First-principles data

*CHC(C)O + *O → *CC(C)O + *OH on Mo(321) by harmonic transition-state theory on rev-vdW-DF2 (remark: this method missed its lab check on barriers) => log10(k_f/s⁻¹) at 200 °C, per site at unit coverages -5.3, log10(k_f/s⁻¹) at 300 °C, per site at unit coverages -2.1, log10(k_f/s⁻¹) at 400 °C, per site at unit coverages 0.2, log10 of the backward rate constant in site⁻¹ s⁻¹ at 300 °C and unit coverages 4.0
the reaction Mo(C6H6)2* → Mo(cyclo[CCHCHCHCHCH])(C6H6)* + H* on Mo/N-terminated β-Mo2N(001) by harmonic transition-state theory on optB88-vdW//rev-vdW-DF2 (remark: the same calculation in rev-vdW-DF2 missed its lab check on barriers) => 200 °C forward rate constant, log10(k/s⁻¹) 10.9, 300 °C forward rate constant, log10(k/s⁻¹) 11.3, 400 °C forward rate constant, log10(k/s⁻¹) 11.6, log10 of the backward rate constant in site⁻¹ s⁻¹ at 300 °C and unit coverages -15.4, base-10 logarithm of the reactive sticking coefficient at 300 °C 0.0
the reaction AlF* → Al* + F* on Rh(211) by harmonic transition-state theory on r2SCAN+rVV10//rev-vdW-DF2 (remark: the same calculation in rev-vdW-DF2 missed its lab check on barriers; the slab's lower magnetic state isn't used) => 200 °C forward rate constant, log10(k/s⁻¹) -6.4, 300 °C forward rate constant, log10(k/s⁻¹) -3.1, 400 °C forward rate constant, log10(k/s⁻¹) -0.8, log10 of the backward rate constant in site⁻¹ s⁻¹ at 300 °C and unit coverages 8.1, base-10 logarithm of the reactive sticking coefficient at 300 °C 0.0
elementary step CH3NC(CH3)O* + * → CH3C(O)NCH2* + H* on Ir(111) by harmonic transition-state theory on optB88-vdW//rev-vdW-DF2 (remark: the same calculation in rev-vdW-DF2 missed its lab check on barriers) => 200 °C forward rate constant, log10(k/s⁻¹) 3.7, 300 °C forward rate constant, log10(k/s⁻¹) 5.2, 400 °C forward rate constant, log10(k/s⁻¹) 6.3, log10 of the backward rate constant in site⁻¹ s⁻¹ at 300 °C and unit coverages 4.9
carbon-depositing step CCHCHCH(C)O* → CCHCHCHO* + C* on the (10-11) face of ruthenium by harmonic transition-state theory on rev-vdW-DF2 (remark: this method missed its lab check on barriers) => 200 °C forward rate constant, log10(k/s⁻¹) 6.4, 300 °C forward rate constant, log10(k/s⁻¹) 7.6, 400 °C forward rate constant, log10(k/s⁻¹) 8.4, log10 of the backward rate constant in site⁻¹ s⁻¹ at 300 °C and unit coverages -3.4
splitting of chemisorbed CH2CH into adsorbed CH2C and a hydrogen adatom on Si-terminated TaSi2(10-12) by harmonic transition-state theory on RPBE//rev-vdW-DF2 => 200 °C forward rate constant, log10(k/s⁻¹) 4.3, 300 °C forward rate constant, log10(k/s⁻¹) 5.8, 400 °C forward rate constant, log10(k/s⁻¹) 6.9, log10 of the backward rate constant in site⁻¹ s⁻¹ at 300 °C and unit coverages 6.0
the reaction CH3C(CH2)CH3* → CH3C(CH2)CH2* + H* on Si-terminated tetragonal MoSi2(112) by harmonic transition-state theory on RPBE//rev-vdW-DF2 => 200 °C forward rate constant, log10(k/s⁻¹) 9.5, 300 °C forward rate constant, log10(k/s⁻¹) 10.3, 400 °C forward rate constant, log10(k/s⁻¹) 10.8, log10 of the backward rate constant in site⁻¹ s⁻¹ at 300 °C and unit coverages 8.2, base-10 logarithm of the reactive sticking coefficient at 300 °C -6.2
AlF* and CH3CH(CH2)CH3* formation from Al(CH3CH(CH2)CH3)F* on the NiAl(110) surface terminated by aluminum and nickel by harmonic transition-state theory on rev-vdW-DF2 (remark: this method missed its lab check on barriers) => 200 °C forward rate constant, log10(k/s⁻¹) 4.1, 300 °C forward rate constant, log10(k/s⁻¹) 5.5, 400 °C forward rate constant, log10(k/s⁻¹) 6.6, log10 of the backward rate constant in site⁻¹ s⁻¹ at 300 °C and unit coverages 11.4
the reaction RuCl2(CO)* → RuCl2* + CO* on Al-terminated RuAl(100) by harmonic transition-state theory on optB88-vdW//rev-vdW-DF2 (remark: the same calculation in rev-vdW-DF2 missed its lab check on barriers; the saddle has no imaginary mode on a rigid slab) => 200 °C forward rate constant, log10(k/s⁻¹) -8.0, 300 °C forward rate constant, log10(k/s⁻¹) -4.2, 400 °C forward rate constant, log10(k/s⁻¹) -1.5, log10 of the backward rate constant in site⁻¹ s⁻¹ at 300 °C and unit coverages 8.0
surface reaction CH3NCH_ads → CH3N_ads + CH_ads at the Al-terminated (001) surface of θ-CuAl2 by harmonic transition-state theory on r2SCAN+rVV10//rev-vdW-DF2 (remark: the same calculation in rev-vdW-DF2 missed its lab check on barriers) => 200 °C forward rate constant, log10(k/s⁻¹) 1.0, 300 °C forward rate constant, log10(k/s⁻¹) 3.1, 400 °C forward rate constant, log10(k/s⁻¹) 4.6, log10 of the backward rate constant in site⁻¹ s⁻¹ at 300 °C and unit coverages -8.8
TiH(CH3)Cl2(a) + H(a) → Ti(CH3)Cl2(a) + H2(a) on Al3Ti(110) (Al-terminated) by harmonic transition-state theory on RPBE//rev-vdW-DF2 (remark: the saddle is only one stage's, and another may be higher; DFT didn't follow the whole path) => log10(k_f/s⁻¹) at 200 °C, per site at unit coverages 4.7, log10(k_f/s⁻¹) at 300 °C, per site at unit coverages 6.3, log10(k_f/s⁻¹) at 400 °C, per site at unit coverages 7.3, log10 of the backward rate constant in site⁻¹ s⁻¹ at 300 °C and unit coverages 5.5
reaction CpH* → (Cp)* + H* on Si-terminated TiSi(210) (axes b < c < a) by harmonic transition-state theory on r2SCAN+rVV10//rev-vdW-DF2 (remark: the same calculation in rev-vdW-DF2 missed its lab check on barriers; the saddle is mainly another motion than the bond's breaking) => 200 °C forward rate constant, log10(k/s⁻¹) 9.3, 300 °C forward rate constant, log10(k/s⁻¹) 10.0, 400 °C forward rate constant, log10(k/s⁻¹) 10.5, log10 of the backward rate constant in site⁻¹ s⁻¹ at 300 °C and unit coverages 3.3, base-10 logarithm of the reactive sticking coefficient at 300 °C -0.1
Al(CH2CHCH2)(CH3)2* → Al(CH3)2* + CH2CHCH2* on Al/Co-terminated CoAl(110) by harmonic transition-state theory on r2SCAN+rVV10//rev-vdW-DF2 (remark: the same calculation in rev-vdW-DF2 missed its lab check on barriers; a bond is so stretched that an adsorbate may be little more than its pieces; only an estimate, as no saddle converged; the slab's lower magnetic state isn't used) => 200 °C forward rate constant, log10(k/s⁻¹) 12.2, 300 °C forward rate constant, log10(k/s⁻¹) 12.4, 400 °C forward rate constant, log10(k/s⁻¹) 12.5
CH3CH(CH3)NCHCH* → CH3CH(CH3)N* + C2H2* on Ni/Si-terminated NiSi(111) by harmonic transition-state theory on rev-vdW-DF2 (remark: this method missed its lab check on barriers; the surface itself rearranges) => 200 °C forward rate constant, log10(k/s⁻¹) -0.8, 300 °C forward rate constant, log10(k/s⁻¹) 1.5, 400 °C forward rate constant, log10(k/s⁻¹) 3.2, log10 of the backward rate constant in site⁻¹ s⁻¹ at 300 °C and unit coverages 0.0
the reaction cyclo[CH(SiI2)CHCHCHCH]* → (Cp)* + SiI2* on Si-terminated MnP-type RhSi(011) (axes b < a < c) by harmonic transition-state theory on RPBE//rev-vdW-DF2 => 200 °C forward rate constant, log10(k/s⁻¹) 4.2, 300 °C forward rate constant, log10(k/s⁻¹) 5.8, 400 °C forward rate constant, log10(k/s⁻¹) 7.0, log10 of the backward rate constant in site⁻¹ s⁻¹ at 300 °C and unit coverages 6.2
the reaction Ti(N(CH3)2)* → Ti* + N(CH3)2* on Si-terminated C54-TiSi2(111) by harmonic transition-state theory on r2SCAN+rVV10//rev-vdW-DF2 (remark: the same calculation in rev-vdW-DF2 missed its lab check on barriers; the saddle has no imaginary mode on a rigid slab; the surface itself rearranges) => 200 °C forward rate constant, log10(k/s⁻¹) -2.5, 300 °C forward rate constant, log10(k/s⁻¹) -0.1, 400 °C forward rate constant, log10(k/s⁻¹) 1.6, log10 of the backward rate constant in site⁻¹ s⁻¹ at 300 °C and unit coverages 5.0
CH3O* → CH3* + O* on Al/Ir-terminated IrAl(110) by harmonic transition-state theory on RPBE//rev-vdW-DF2 => 200 °C forward rate constant, log10(k/s⁻¹) -2.5, 300 °C forward rate constant, log10(k/s⁻¹) 0.3, 400 °C forward rate constant, log10(k/s⁻¹) 2.3, log10 of the backward rate constant in site⁻¹ s⁻¹ at 300 °C and unit coverages -3.3
PtCl2(CO)* → PtCl2* + CO* on Si-terminated PtSi(011) (lattice parameters b < a < c) by harmonic transition-state theory on RPBE//rev-vdW-DF2 => 200 °C forward rate constant, log10(k/s⁻¹) 0.1, 300 °C forward rate constant, log10(k/s⁻¹) 2.6, 400 °C forward rate constant, log10(k/s⁻¹) 4.4, log10 of the backward rate constant in site⁻¹ s⁻¹ at 300 °C and unit coverages 5.4